First-principles data

Task: estimate the PBEsol+SOC result for SnSTe [R-3m] (on the lattice of TiSTe).
Answer: electronic density of states near the Fermi level (within about 0.2 eV) 0.440 states/eV per atom

Task: estimate the r2SCAN result for MgYAuGa [F-43m].
Answer: volume per atom 20 A^3/atom

Task: estimate the r2SCAN result for TiMoInC [P63mc].
Answer: ρ 7.669 g/cc, mean NN distance 2.324 Å, lattice parameter a 3.105 Å, length of lattice vector c 14.03 Å and ⟨d⟩ from the Mo site to its 3 NNs 2.128 Å

Q: What does optB88-vdW give for KAuS2 [P4/mbm]?
A: The CBM effective mass is 0.73 mₑ.

Task: estimate the PET-MAD-S 1.6+D3(BJ) (machine-learned potential) result for CsCN [Pmmn].
Answer: frequency of the lowest Γ-point optical mode (negative values denote imaginary frequencies) 32.51 cm^-1

Task: estimate the r2SCAN0 result for RbNa2H3 [Immm] (+1.5% uniaxial strain parallel to [001]).
Answer: calculated band gap 5.0 eV

Task: estimate the PBEsol result for FrRb2TaO4 [I-42m].
Answer: frequency of the lowest Γ-point optical mode (negative values denote imaginary frequencies) -33.89 cm^-1, one-third of the trace of the high-frequency dielectric tensor 2.917, n_avg (long-wavelength limit, mean over directions) 1.708 and signed birefringence (nε − nω) -0.005

Task: estimate the PBEsol result for NaZnSeH [R-3m].
Answer: ΔEf -0.6 eV atom⁻¹